Calculated properties

[rev-vdW-DF2] SiHOCH(CH2N(CH3)2)(CH3) adsorbed on Ni-terminated δ-Ni2Si(100) (axes b < a < c): shortest bond from adsorbate N to surface Ni = 2.06 Å, shortest bond from adsorbate Si to surface Ni = 2.24 Å, C-C bond length within the adsorbate = 1.52 Å, longest C-N bond length within the adsorbate = 1.50 Å, C-O bond length within the adsorbate = 1.43 Å, O-Si bond length within the adsorbate = 1.67 Å